| compound | symmetry | method | Debye temperature from elastic wave velocities [K] |
|---|---|---|---|
| ordered Mg0.25Cd0.75S0.25Te0.75 | No. 160 | GGA-PBEsol | 172.8 |
| In6P2As3Sb | P2/m | GGA-PBEsol | 252.1 |
| SbGaO3 | No. 8 | GGA-PBEsol | 367.6 |
| TiRhPtCu | P-1 | GGA-PBEsol | 408.2 |